Simulation summary

formula; space group; method; remark; excess enthalpy over a mechanical mixture of I4/mmm KNi2Te2 and I4/mmm KNi2Se2 [meV/atom]
Ni2KTeSe; Cmcm, orthorhombic; LAK; doubtful: it includes the strain energy of another functional's geometry; 1.069